HSE run on ZnO, Se_O center, charge-state-specific ground-state geometry (remark: it may have changed its form; not checked against measurements) finished: transition level above the valence band top at -1% strain under uniaxial stress along [100] in the most favourable orientation (+2/+1) = 0.309 eV